First-principles data

β-quartz silicon(IV) oxide / DFT (PBEsol) / ΔHf: -2.9 eV atom⁻¹ [lab value: SiO2 (α): formation enthalpy -910.7 kJ/mol (single crystal, 298.15 K, calorimetry)]
monoclinic Cd3S3O10 [P2_1], on the lattice of Cd3Se3O10 / DFT (PBEsol) / computed minimum direct energy gap: 3.122 eV
rhombohedral ordered Ge0.7Si0.3 [R3m], -1.6% biaxial strain in the (10-10) plane / DFT (PBE) (remark: doubtful: the gap is so narrow that the bands may be inverted) / me*: 0.12 m0
cubic barium lead oxide / LAK / computed Eg: 0.0 eV
rock-salt manganous oxide / DFT (PBE) (remark: not the ground state) / magnetic moment per atom: 2.5 μB per atom
Li4VH4 [I4/m] / PET-OMat-S (machine-learned potential) (remark: not the ground state; doubtful: it relaxed to a cell whose proportions differ from the given one's by over 8%) / lowest q = 0 optical phonon frequency ν_opt (minus sign if imaginary): 189.9 1/cm
tetragonal Cr2P (dichromium phosphide) [I4_1/amd], on the lattice of Mo2P / DFT (PBE) / density of states within about 0.2 eV of the Fermi energy: 1.174 states/eV per atom / spin polarization near EF: 2.37 % / highest spin moment of any atom: 2.816 μB
infinite-layer CaCuO2 / DFT (PBEsol) / density of states within about 0.2 eV of the Fermi energy: 0.172 states/eV per atom / Fermi-surface average of vF: 6.745 10⁵ m/s